Simulation summary

V2Si2O7 [C2/m, No. 12], B dopant on a Si site (B_Si), 1 of 6 replaced by r²SCAN+D3(BJ) (remark: doubtful: it includes the strain energy of another functional's geometry) => substitutional energy 1.77 eV
Ti3AuN [Cmcm], P substituting for N, 1 in 6 by MS0 (remark: doubtful: it includes the strain energy of another functional's geometry) => substitutional energy 2.79 eV
rocksalt NbC, Pb dopant on a Nb site (Pb_Nb), 1 of 16 replaced by r2SCAN => substitutional energy 7.83 eV
W2MoReS8 [Imm2], Sb substituting for W, 1 in 4 by r2SCAN (remark: doubtful: it includes the strain energy of another functional's geometry) => substitutional energy 5.33 eV
Ga7Te10 [R32, No. 155], Fe dopant on a Te site (Fe_Te) (site 1 of 5), 1 of 20 replaced by PET-OMat-S (machine-learned potential) => substitutional energy 3.10 eV
ordered Ga0.8Al0.2As [I-4, No. 82], Be dopant on an Al site (Be_Al), 1 of 4 replaced by optB88-vdW (remark: doubtful: it includes the strain energy of another functional's geometry) => substitutional energy 0.88 eV
AgMg2BaGe [I4mm, No. 107], Si dopant on a Ge site (Si_Ge), 1 of 5 replaced by r2SCAN => substitutional energy 0.45 eV
Sn3HfS7Te [P3m1, No. 156], In dopant on a Hf site (In_Hf), 1 of 4 replaced by r2SCAN (remark: doubtful: it includes the strain energy of another functional's geometry) => substitutional energy 4.49 eV
MgCa2BaSe4 [Cmcm, No. 63], Te dopant on a Se site (Te_Se) (next to 4 Ca), 1 of 16 replaced by r²SCAN+D4 (remark: doubtful: it includes the strain energy of another functional's geometry) => substitutional energy 0.68 eV
rocksalt HfN [Fm-3m, No. 225], Re dopant on a Hf site (Re_Hf), 1 of 16 replaced by MS-PBEl (remark: doubtful: it includes the strain energy of another functional's geometry) => substitutional energy 5.14 eV
ZrCo2BSi [I4mm], C substituting for B, 1 in 5 by HSE06 => substitutional energy 1.51 eV
PtCo2Ir [P4/nmm, No. 129], Ag dopant on a Pt site (Ag_Pt), 1 of 8 replaced by PBEsol => substitutional energy 1.11 eV
W2Rh9Ga [P4/mmm], In substituting for Ga, 1 in 4 by BEEF-vdW (remark: doubtful: it includes the strain energy of another functional's geometry) => substitutional energy 0.56 eV
wurtzite InAs [P63mc], Cu substituting for In, 1 in 18 by HSE06 (remark: doubtful: it includes the strain energy of another functional's geometry) => substitutional energy 2.26 eV
Rh3ScSi7 [R-3c, No. 167], As dopant on a Si site (As_Si) (8-fold site), 1 of 28 replaced by r2SCAN => substitutional energy 1.07 eV
Rh5NbZr6 [C2/m, No. 12], Ti dopant on a Zr site (Ti_Zr) (next to 2 Nb and 6 Rh), 1 of 12 replaced by optB88-vdW (remark: doubtful: it includes the strain energy of another functional's geometry) => substitutional energy 0.13 eV
ordered Sn0.4Ge0.6 [C2/m, No. 12], In dopant on a Ge site (In_Ge) (site 2 of 3), 1 of 18 replaced by LDA (remark: doubtful: it includes the strain energy of another functional's geometry) => substitutional energy 0.16 eV
Al5Cu3Ir2 [C2/m, No. 12], Zn dopant on a Cu site (Zn_Cu) (10-fold site), 1 of 12 replaced by PET-OMAD-S (machine-learned potential) => substitutional energy 0.12 eV
InCuLu [P31m, No. 157], Sc dopant on a Lu site (Sc_Lu), 1 of 9 replaced by r2SCAN => substitutional energy 0.10 eV
C11b AlCr2 [I4/mmm, No. 139], Na dopant on a Cr site (Na_Cr), 1 of 18 replaced by PBEsol => substitutional energy 3.88 eV
B1 ZnO, P dopant on an O site (P_O), 1 of 27 replaced by LDA (remark: doubtful: it includes the strain energy of another functional's geometry) => substitutional energy 5.90 eV
cubic double perovskite InKCs2Cl6, Pb dopant on an In site (Pb_In), 1 of 4 replaced by LDA (remark: doubtful: it includes the strain energy of another functional's geometry) => substitutional energy 1.97 eV
BiLa2O2 [I4/mmm, No. 139], Ta dopant on a Bi site (Ta_Bi), 1 of 5 replaced by PET-MAD-S 1.6 (machine-learned potential) => substitutional energy 5.04 eV
Au3SrSi2 [P-1, No. 2], Ga dopant on a Si site (Ga_Si) (6-fold site), 1 of 8 replaced by PET-MAD-S 1.6 (machine-learned potential) => substitutional energy -0.36 eV
TiSrO3 [R-3c, No. 167], Ba dopant on a Sr site (Ba_Sr), 1 of 8 replaced by r2SCAN (remark: doubtful) => substitutional energy 0.34 eV
4Hb-TaS2, Sb dopant on a Ta site (Sb_Ta) (site 1 of 2), 1 of 12 replaced by rVV10 => substitutional energy 3.79 eV
Ga3Ti7Hf3Sb3 [P-62m, No. 189], As dopant on a Sb site (As_Sb), 1 of 6 replaced by r²SCAN+SOC (remark: doubtful: it includes the strain energy of another functional's geometry) => substitutional energy -1.14 eV
Co3FeSi4 [R3, No. 146], As dopant on a Si site (As_Si) (next to 6 Co, 1 Fe and 6 Si), 1 of 16 replaced by HSE06 (remark: doubtful) => substitutional energy 1.32 eV
In2Cs2As2O [C2/m, No. 12], S dopant on an As site (S_As), 1 of 8 replaced by r²SCAN+SOC (remark: doubtful: it includes the strain energy of another functional's geometry) => substitutional energy -0.38 eV
Nb4VO12 [P1, No. 1], Hf dopant on a Nb site (Hf_Nb) (site 2 of 4), 1 of 8 replaced by HSE06 (remark: doubtful: two programs disagree under PBEsol) => substitutional energy -1.12 eV
Al2Ag3Sr [P6/mmm, No. 191], Mg dopant on an Ag site (Mg_Ag), 1 of 18 replaced by PBEsol => substitutional energy 0.25 eV
chalcopyrite SnZnP2 [I-42d, No. 122], Mg dopant on a Sn site (Mg_Sn), 1 of 10 replaced by OFR2 (remark: doubtful: it includes the strain energy of another functional's geometry) => substitutional energy 0.69 eV